Hg4Sn2S5Te (P3m1), at 2 GPa | r2SCAN meta-GGA | cell volume per atom: 22.5 Å^3/atom
ordered CoGe0.25Si0.75 (R3), +1.5% (0001) biaxial strain | DFT (PBEsol) | cell volume per atom: 11.1 Å^3/atom